Simulation summary

HfSeTe (Cm), neutral hafnium on the tellurium site (Hf_Te) (site 3 of 3), 27-atom simulation cell by HSE06+D3(BJ) → density of states N(E) averaged over approximately E_F ± 0.4 eV 0.356 states/eV per atom
Sr2TiSnO6 (Fm-3m) by r2SCAN (remark: doubtful: the cell and its end members may not have kept one structure) → excess enthalpy over a mechanical mixture of Pm-3m SrTiO3 and Pm-3m SrSnO3 -1.238 meV/atom
Ni2In2Bi (P3m1) by PBEsol → density of states N(E) averaged over approximately E_F ± 0.2 eV 0.495 states/eV per atom
Fe2GeSi (P4/mmm), aluminum incorporated on the silicon sublattice (Al_Si), substituted fraction x = 1/8 by TM (remark: doubtful: the average over energy may be far from the value at the Fermi level itself, and can even change the other way) → density of states N(E) averaged over approximately E_F ± 0.4 eV 0.265 states/eV per atom
Mg2Cd4S5Se (Cm), aluminum incorporated on the cadmium sublattice (Al_Cd) (site 2 of 4), substituted fraction x = 1/12 by r2SCAN+rVV10 (remark: doubtful: it includes the strain energy of another functional's geometry) → substitution energy E_sub 0.48 eV
CsScMnBr6 (P312) by r2SCAN → computed largest gap near E_F 2.779 eV, computed ε(lowest unoccupied) − ε(highest occupied) 2.779 eV
Zr3IrNi2Zn3 (P-62m), manganese incorporated on the nickel sublattice (Mn_Ni), substituted fraction x = 1/6 by HSE06 → density of states N(E) averaged over approximately E_F ± 0.4 eV 0.565 states/eV per atom
(1 0 0) Sc5SbSe5 surface (C2/m), 17.3 Å thick film by r2SCAN+SOC (remark: doubtful: it includes the strain energy of another functional's geometry) → surface energy σ 1.29 J m-2
YbGa2Al2 (I4/mmm) by PBEsol → density of states N(E) averaged over approximately E_F ± 0.2 eV 0.465 states/eV per atom
(1 1 0) Mg2STe surface (I-42d), 8.6 Å thick film by HSE06 → ionisation energy 6.39 eV
Nb2O3 (diniobium trioxide) (R-3), (0001) facet, 9.6 Å thick film by HSE06 → CBM depth below vacuum 4.23 eV
(0 1 0) K2PdF3Br surface (Amm2), 14.8 Å thick film by HSE06 → computed direct band gap 2.476 eV
NbS (niobium(II) sulfide) (P3m1), copper incorporated on the niobium sublattice (Cu_Nb), substituted fraction x = 1/18 by r2SCAN → density of states N(E) averaged over approximately E_F ± 0.4 eV 0.544 states/eV per atom
LuAlB2O6 (R-3), Cl substituting for O, 1 in 24 by HSE06 → substitution energy E_sub 6.97 eV
gamma-tellurium(IV) oxide, arsenic incorporated on the oxygen sublattice (As_O) (next to 1 Te), substituted fraction x = 1/16 by PBEsol+D3(BJ) (remark: doubtful: it includes the strain energy of another functional's geometry) → substitution energy E_sub 4.46 eV
(1 0 0) Sc2Mn2CSi2 surface (I4/mmm), 3.8 Å thick film by r2SCAN+rVV10 → net magnetic moment μ 1.13 μB/atom
chalcopyrite CuBSe2 (I-42d) by HSE06 → computed largest gap near E_F 2.425 eV, computed ε(lowest unoccupied) − ε(highest occupied) 2.425 eV
Hf2As (P31m), antimony incorporated on the arsenic sublattice (Sb_As) (site 1 of 2), substituted fraction x = 1/9 by PBEsol → density of states N(E) averaged over approximately E_F ± 0.4 eV 0.691 states/eV per atom
Al4Ti3C6 (R-3m), neutral aluminum on the titanium site (Al_Ti) (site 1 of 2), 52-atom cell, chemical potentials of the pure elements by HSE06 (remark: doubtful: it includes the strain energy of another functional's geometry) → defect formation energy 3.53 eV
Pd3In (Pm-3m), (311) surface, 3.6 Å film by vdW-DF-C09 (remark: doubtful: it includes the strain energy of another functional's geometry) → surface energy σ 1.94 J m-2
RbMnP (P4/nmm), neutral missing manganese atom (v_Mn), 24-atom simulation cell by HSEsol (remark: doubtful: the result may owe much to the strain of another method's geometry) → total magnetic moment per cell 18.48 Bohr magnetons, maximum spin magnetic moment on a single atom 3.311 Bohr magnetons
scheelite hafnium germanate, tellurium incorporated on the hafnium sublattice (Te_Hf), substituted fraction x = 1/4 by HSE06 → computed largest gap near E_F 4.763 eV, computed ε(lowest unoccupied) − ε(highest occupied) 4.763 eV
CaInBr3, (010)-cut slab, around 14 angstroms thick, outermost indium swapped out for thallium by HISS+SOC → CBM depth below vacuum 2.64 eV
Ti2PtPd (Cmmm), neutral platinum on the titanium site (Pt_Ti), 32-atom simulation cell by HSE06 → density of states N(E) averaged over approximately E_F ± 0.4 eV 0.775 states/eV per atom
(0 1 0) Bi2Te2Se surface (P21/m), 10.8 Å thick film by HSE12s (remark: doubtful: the cell's symmetry or starting geometry may have kept it from a lower structure) → CBM depth below vacuum 4.83 eV
Lu4NiGa12 (Im-3m) by PBEsol (remark: doubtful) → density of states N(E) averaged over approximately E_F ± 0.4 eV 0.226 states/eV per atom
Cu2Ga2S3Te (C2), Hg substituting for Ga, 1 in 8 by PET-OMat-S (machine-learned potential) → substitution energy E_sub 1.24 eV
A15 Ta3Sn, silver incorporated on the tantalum sublattice (Ag_Ta), substituted fraction x = 1/24 by PBEsol → density of states N(E) averaged over approximately E_F ± 0.4 eV 0.809 states/eV per atom
Sc2SbSe (Pnma), (001) surface, 20.2 Å film by r2SCAN → density of states N(E) averaged over approximately E_F ± 0.2 eV 0.715 states/eV per atom
Mg5Pd (P31m) by HSE06 → density of states N(E) averaged over approximately E_F ± 0.4 eV 0.329 states/eV per atom
(0 0 1) MgHf5Ir6 surface (Immm), 13.0 Å thick film by PBEsol (remark: doubtful) → density of states N(E) averaged over approximately E_F ± 0.2 eV 0.689 states/eV per atom
PdPtNi2Ge2 (P4mm), gallium incorporated on the germanium sublattice (Ga_Ge) (next to 4 Ni, 1 Pd and 4 Pt), substituted fraction x = 1/8 by optB88-vdW (remark: doubtful: it includes the strain energy of another functional's geometry) → substitution energy E_sub -0.42 eV